[hybrid DFT (HSE06)] Pd4Cu3Sn2 (No. 12): formation energy = -0.5 eV per atom